Task: estimate the r²SCAN result for Ba<sub>2</sub>Ag<sub>4</sub>Bi<sub>3</sub>Sb (P-4m2).
Answer: a 4.980 angstrom and cell parameter along the c axis 11.69 angstrom

Task: estimate the r²SCAN result for Ag substituting for Si in FeSi2 (P4/mmm) (1 in 16).
Answer: a 2.689 angstrom, cell parameter along the c axis 5.194 angstrom, average distance from the impurity site to the 5 nearest atoms 2.574 angstrom and relative change in volume per atom 2.453 %

Task: estimate the r²SCAN result for bismuth incorporated on the aluminum sublattice in RuAl2 (Fddd, orthorhombic) (sublattice concentration 1/16).
Answer: a 4.765 angstrom, unit-cell edge length b 8.108 angstrom, cell parameter along the c axis 8.888 angstrom, average distance from the impurity site to the 10 nearest atoms 2.781 angstrom and relative change in volume per atom 4.101 %

Task: estimate the r²SCAN result for LaScP (I4/mmm).
Answer: a 4.239 angstrom and cell parameter along the c axis 15.82 angstrom

Q: What does r²SCAN give for SnSi<sub>5</sub>C<sub>4</sub>Ge<sub>2</sub> (Pmm2)?
A: The a is 3.394 angstrom, the unit-cell edge length b is 3.424 angstrom and the cell parameter along the c axis is 14.77 angstrom.

Q: What does HSE06 give for SrBF<sub>5</sub> (Amm2)?
A: The a is 5.088 angstrom, the unit-cell edge length b is 4.753 angstrom, the cell parameter along the c axis is 7.325 angstrom, the mass density is 3.627 g/cc, the average nearest-neighbor distance ⟨d<sub>NN</sub>⟩ is 1.703 angstrom and the average distance between Sr and its 13 nearest neighbours is 2.824 angstrom.

Task: estimate the r²SCAN result for RhAu8 (I4/mmm).
Answer: a 8.632 angstrom, cell parameter along the c axis 4.136 angstrom, mass density 18.09 g/cc, average nearest-neighbor distance ⟨d<sub>NN</sub>⟩ 2.842 angstrom and average distance between Au and its 12 nearest neighbours 2.896 angstrom

Q: What does r²SCAN give for Ge substituting for Si (site 2 of 2) in LuSi2NbO8 (I-4) (1 in 8)?
A: The a is 4.731 angstrom, the cell parameter along the c axis is 10.58 angstrom, the average distance from the impurity site to the 4 nearest atoms is 1.753 angstrom and the relative change in volume per atom is 0.769 %.